According to DFT-HSE06, anhydrite-type sodium perchlorate has a calculated band gap of 7.9 eV.